Calculated properties

Calculations on H2O adsorbed on a full inhibitor layer of trimethoxy(propyl)silane (bound by Si(nPr)(OMe)3 → SiC6H15O3* + ½ H2; 1.9 per nm²) on bare Ru(0001) (1.57 nm² cell) with r2SCAN+rVV10 (remark: this method missed its lab check on layers' densities and losses) yield an adsorption energy of the intact molecule, negative when bound of -0.46 eV.

Calculations on the C_O–Ga_Si pair in alpha-quartz silica [P3_221] (charge -1, C1 symmetry, atom: the defect's C, with 1 Si and 1 Ga as neighbours) with DFT (r2SCAN) yield a highest single-atom vibrational wavenumber with all other atoms frozen of 955 cm⁻¹, a second-highest vibrational wavenumber from the single-atom partial Hessian (all other atoms frozen) of 443 cm⁻¹ and an Einstein wavenumber along the softest principal axis (all other atoms fixed) of 278 cm⁻¹.

Calculations on a perfect crystal of bcc Mo (pulled normal to (112) at 0 K with the lateral lattice held and no shear, in its smallest cell, which allows no slip) with DFT-PBEsol (remark: not checked against measurements) yield a theoretical strength σ_th (maximum normal stress in tension) of 45.5 GPa.

Calculations on the removal of one surface atom as AlF3(g) on fluorinated α-Al2O3(0001), with 15.3 bridging F per nm², after replacing 4.4 O per nm² by 2 F each (1.37 nm² cell) with rev-vdW-DF2//r2SCAN+rVV10 (remark: not checked against measurements; a rebuilt layer, which a real surface needn't reach; an upper bound) yield an E_removal (easiest site found, any ligands from the surface) of 2.47 eV.

With ωB97M-V//ωB97X-D3(BJ), we obtain for the gas-phase dissociative ionization e⁻ + SiCl(NMe2)3 → Si(NMe2)3 + Cl⁺ + 2 e⁻ (remark: not checked against measurements) a thermochemical reaction threshold ΔE(0 K) of 18.20 eV.

Calculations on the reaction PF* → F* + P* on Si-terminated hexagonal MoSi2(10-11) with harmonic transition-state theory on rev-vdW-DF2 (remark: this method missed its lab check on barriers) yield a lg(k_fwd/s⁻¹) at 200 °C of 8.3, a lg(k_fwd/s⁻¹) at 300 °C of 9.1, a lg(k_fwd/s⁻¹) at 400 °C of 9.7 and a lg(k_rev/s⁻¹) at 300 °C, site-normalised, unit coverages of -2.7.

Calculations on the GaCl2(H2O)-AsH2 + Br2 reaction in water (Ga–As bond oxidation, cluster model of GaAs) (reactants plus 3 explicit H2O, etchant conc. 1 M, multistep oxidative route) with ωB97M-V/SMD//B3LYP-D4 (remark: this method missed its lab check; no saddle was found, so a constrained structure stands in for it; includes the metal's uptake of water; the metal may hold too few waters) yield an electronic energy of the third transition state relative to the separated reactants (As-Br forms and H transfer) of -157.9 kJ/mol.

Calculations on an O atom (bonded to 3 In at 2.07 to 2.14 Å) in amorphous phase of InGaZnO4 (270 K/ps quench) (pristine, quenched model 2) with LAK on r2SCAN geometries (remark: such values missed their lab check; a learned potential made the glass) yield a nuclear quadrupole coupling constant C_Q of ¹⁷O of 5.17 MHz.

With HISS, we obtain for a vacant Ga site near the interface of an amorphous Al2O3 overlayer on amorphous InGaZnO4 (at a depth of 0.4 Å in amorphous InGaZnO4 from interface 1) (remark: one site in one model; shallow levels aren't counted; the defect moves or rebonds away from this site; includes a wider rearrangement of the stack) an equilibrium charge state for E_F = E_VBM of a-InGaZnO4 of 3 e and a stable defect charge for the Fermi level at the bottom of the conduction band of amorphous InGaZnO4 of -3 e.

With HSE06 on r2SCAN geometries, we obtain for a Ga atom (neighbours O at 1.89, 1.91, 2.05 and 2.13 Å; nearest metal Ga at 3.10 Å; 1.77 Å from the defect) with the most spin in its sphere at an O vacancy (charge +1; the missing O was bonded to 3 Ga; nearest metals Ga at 1.8 Å, Ga at 1.9 Å, Ga at 2.6 Å, Ga at 3.1 Å and Ga at 3.5 Å) in Ga2O3 in the amorphous state (remark: a learned potential made the glass; this form is never the stable one in HSE06) a s-orbital spin population in the atom's PAW sphere of 0.137 electrons, an on-site p spin magnetisation within the PAW radius of 0.091 electrons and a d spin density integrated over the atom's PAW sphere of 0.006 electrons.

With r2SCAN-D4/SMD//B3LYP-D4, we obtain for the aqueous cleavage of the Si-N bond of Si(SiH3)(NH2)2-NHSiH3 (a cluster model of silicon-rich nitride) by acid hydrolysis with H3O⁺ (explicit solvation by 3 further H2O, 1 mol dm⁻³ etchant, by an associative mechanism) (remark: this method missed its lab check) a free energy of the pre-reaction complex with respect to the isolated reactants at 25 °C of -15.0 kJ mol⁻¹, a ΔG‡(TS1) vs. separated reactants (Si–O formation, 25 °C) of 1.3 kJ mol⁻¹, a relative Gibbs energy of intermediate 1 (adduct, 25 °C, separated reactants = 0) of -18.8 kJ mol⁻¹, a free energy of intermediate 2 (an adduct) with respect to the isolated reactants at 25 °C of -6.0 kJ mol⁻¹, a Gibbs free energy change for forming the third intermediate (adduct) from the isolated reactants at 25 °C of -46.0 kJ mol⁻¹ and a relative free energy of the product complex (PC) at 25 °C, with the sum of the isolated reactants set to zero of -100.6 kJ mol⁻¹.

Calculations on the reaction CuCl(NH3)(g) → CuCl(g) + NH3(g) with CCSD(T)//ωB97X-D3(BJ) (remark: not checked against measurements) yield a bond dissociation energy D_0 of 1.92 eV.

With transition-state theory on r2SCAN+rVV10, we obtain for the reaction SiH2Br2(g) → SiH2Br* + Br* (dissociative adsorption; the two halves go to the two atoms of one dimer) at whichever two nearby dimer atoms give the lowest path (bare Si and bare Si) on clean Si(001)-(2×1) surface (cell cross-section 2.36 nm² parallel to the surface) (remark: this method missed its lab check on barriers) a log10[k(800 °C)/s⁻¹], starting from the adsorbed state of 11.9 and a log10[k(1000 °C)/s⁻¹], starting from the adsorbed state of 11.9.

Calculations on a free pair of neutral hydrogen and selenium atoms (most stable electronic state found, E = 0 for the dissociated atoms) with scalar-relativistic CCSD(T) (remark: not checked against measurements) yield a two-body interaction energy at 1.2 Å separation of -2.140 eV.

With r2SCAN+rVV10, we obtain for the reaction Ru(tmm)(CO)3 → Ru(tmm)(CO)2* + CO (Ru(tmm)(CO)3 = tricarbonyl(trimethylenemethane)ruthenium) on a-TiO2 with an OH site density of 4.1 sites/nm² (cell footprint 1.46 nm²) (remark: this method missed its lab check on barriers; a lower path may exist; one patch of a glass that a learned potential made) an energy barrier with respect to the adsorbed state of 1.82 eV and an E_TS relative to the separated reactants of 0.98 eV.

Calculations on interfacial Re in the Mo(110)/N-TaN(0001) coincidence interface (N-terminated TaN, WC structure type) (one impurity atom per 1.05 nm², near-coincidence match of 15:14 surface cells, in-plane rotation 0.4°, misfit accommodated by straining TaN 1.4% and -0.7%) with DFT-PBEsol (remark: the same calculation in r2SCAN missed its lab check; an idealized interface, with no sites tried inside the TaN; the fracture surfaces are metastable) yield a Rice-Wang strengthening energy per solute atom (positive = strengthening, negative = embrittling), solute remaining on the Mo surface of 0.20 eV.